DFT results

crystal, space group, theory, result
CdCs₂GeI₆, Amm2, r2SCAN meta-GGA, crystal density 4.63 g/cm³; formation energy ΔEcp relative to the most competing phases 26 meV/atom; cohesive energy per atom 2.42 eV/atom
MgNiAl2, Cmcm, DFT (PBE), crystal density 3.57 g/cm³; formation energy ΔEcp relative to the most competing phases 15 meV/atom; cohesive energy per atom 3.65 eV/atom; DOS at the Fermi level 0.35 per eV per atom